Crystal	System	Theory	Remark	Result
clean (001) surface of C54-TiSi$_2$	reaction SiMe2(NMe2)2 → C6H17N2Si* + H* (by C-H scission; SiMe2(NMe2)2 = bis(dimethylamino)dimethylsilane), supercell area 1.57 nm², p$_{gas}$ = 10 Pa	transition-state theory on optB88-vdW//r²SCAN+rVV10	r2SCAN+rVV10 missed its lab check on sticking probabilities; the slab has a lower form	Arrhenius activation energy of the surface reaction starting from the adsorbed state at 250 °C 0.81 eV; log10(k/s⁻¹) from the adsorbed state at 250 °C 4.2; log10 of the reactive sticking coefficient at 250 °C -3.6
methyl-functionalized amorphous SiO$_2$ (model of SiOCH) with 2.8 Si-CH$_3$/nm² and 1.4 OH/nm²	reaction O-H* + Ta(NtBu)(NMe2)3 → O-Ta(NtBu)(NMe2)2* + HNMe2 (Ta(NtBu)(NMe2)3 = (tert-butylimido)tris(dimethylamido)tantalum) at a full inhibitor layer of (dimethylamino)trimethylsilane (bound by SiMe3(NMe2) + H* → SiC3H9* + C2H7N; 0.7 per nm²), supercell area 1.45 nm², p$_{gas}$ = 10 Pa	transition-state theory on ωB97M-V//r²SCAN+rVV10	not checked against measurements; one patch of a glass that a learned potential made; the slab may have a lower form; with estimated vibrations	Arrhenius activation energy of the surface reaction starting from the adsorbed state at 250 °C 0.65 eV; log10(k/s⁻¹) from the adsorbed state at 250 °C 6.3; log10(k_−1/s⁻¹) for the reverse step at 250 °C 3.9; log10 of the reactive sticking coefficient at 250 °C -4.2
clean (110) facet of W	reaction MoF6 → MoF5* + F* at a full inhibitor layer of acetylacetone (enol) (bound by Hacac → C5H7O2* + ½ H2; 2.7 per nm²), supercell area 1.48 nm², p$_{gas}$ = 10 Pa	transition-state theory on optB88-vdW//r²SCAN+rVV10	not checked against measurements; each molecule is taken to wait as the bound ion; from a constrained structure, not a true saddle; the adsorbed precursor is ionized, so this holds only at about one per cell; the inhibitors move aside, over an unknown barrier; the rate leaves out the wait in a deeper state, so may be far too fast; the top may be a constrained point on the way into the layer; with estimated vibrations	Arrhenius activation energy of the surface reaction starting from the adsorbed state at 400 °C 0.81 eV; log10(k/s⁻¹) from the adsorbed state at 400 °C 6.1; log10 of the forward turnover frequency in s⁻¹ at 400 °C, neglecting the reverse reaction 3.8
amorphous Si$_3$N$_4$ film surface with NH$_2$ and NH site densities of 4.3 and 4.3 nm⁻², respectively	reaction [C2H3O2]* + Ru(PhEt)(Et-chd) → [C2H3O2]Ru(PhEt)* + Et-chd (Ru(PhEt)(Et-chd) = (1-ethyl-1,4-cyclohexadiene)(ethylbenzene)ruthenium) at a full inhibitor layer of acetic acid (bound by AcOH + NH2* → C2H3O2* + NH3; 4.3 per nm²), supercell area 1.16 nm², p$_{gas}$ = 10 Pa	transition-state theory on rev-vdW-DF2//r²SCAN+rVV10	not checked against measurements; crowded by its periodic images; from a constrained structure, not a true saddle; its edge-sharing tetrahedra may be unusually reactive; one patch of a glass that a learned potential made; the products lie above the transition state; the slab has a lower form; with estimated vibrations	Arrhenius activation energy of the surface reaction starting from the adsorbed state at 250 °C 2.56 eV; log10(k/s⁻¹) from the adsorbed state at 250 °C -9.2
amorphous Al$_2$O$_3$ surface with an OH density of 7.2 nm⁻²	reaction [C2H5S]* + MoCl5 → Cl* + [C2H5S]MoCl4 at a full inhibitor layer of ethanethiol (bound by EtSH + OH* → C2H5S* + H2O; 4.5 per nm²), supercell area 1.11 nm², p$_{gas}$ = 10 Pa	transition-state theory on r²SCAN+rVV10	not checked against measurements; from a constrained structure, not a true saddle; one patch of a glass that a learned potential made; the slab has a lower form; with estimated vibrations	Arrhenius activation energy of the surface reaction starting from the adsorbed state at 400 °C 0.36 eV; log10 of the prefactor of the reaction from the adsorbed state in s⁻¹ at 400 °C 13.2; log10(k/s⁻¹) from the adsorbed state at 400 °C 10.5; log10(k_−1/s⁻¹) for the reverse step at 400 °C 10.4; log10 of the reactive sticking coefficient at 400 °C -0.8
buckled-dimer p(2×2) phase of the clean Si$_{0.5}$Ge$_{0.5}$ (100) face	reaction Si2H6 → SiH2(SiH3)* + H*, supercell area 1.22 nm², p$_{gas}$ = 10 Pa	transition-state theory on HSE06-D3(BJ)//r²SCAN+rVV10	r2SCAN+rVV10 missed its lab check on sticking probabilities; a lower path may exist; one random arrangement of the alloy	Arrhenius activation energy of the surface reaction starting from the adsorbed state at 250 °C 0.26 eV; log10(k/s⁻¹) from the adsorbed state at 250 °C 8.7; log10(k_−1/s⁻¹) for the reverse step at 250 °C -2.1; log10 of the forward turnover frequency in s⁻¹ at 250 °C, neglecting the reverse reaction 4.1
clean (0001) facet of Ru	reaction SiH(NMe2)3 → Si(NMe2)3* + H* (SiH(NMe2)3 = tris(dimethylamino)silane) at a full inhibitor layer of aniline (bound by aniline → C6H6N* + ½ H2; 1.9 per nm²), supercell area 1.57 nm², p$_{gas}$ = 10 Pa	transition-state theory on rev-vdW-DF2//r²SCAN+rVV10	not checked against measurements; from a constrained structure, not a true saddle; with estimated vibrations	Arrhenius activation energy of the surface reaction starting from the adsorbed state at 250 °C 0.30 eV; log10(k/s⁻¹) from the adsorbed state at 250 °C 7.5; log10(k_−1/s⁻¹) for the reverse step at 250 °C 9.3; log10 of the reactive sticking coefficient at 250 °C -4.3
amorphous TiO2 with 4.1 OH per nm²	reaction OH* + AcOH → OAc* + H2O (AcOH = acetic acid), 1.46 nm² cell, gas at 10 Pa	transition-state theory on HSE06-D3(BJ)//r²SCAN+rVV10	r2SCAN+rVV10 missed its lab check on sticking probabilities; one patch of a glass that a learned potential made	Arrhenius activation energy of the surface reaction starting from the adsorbed state at 250 °C 0.20 eV; log10(k/s⁻¹) from the adsorbed state at 250 °C 10.7; log10(k_−1/s⁻¹) for the reverse step at 250 °C 12.8; log10 of the reactive sticking coefficient at 250 °C 0.0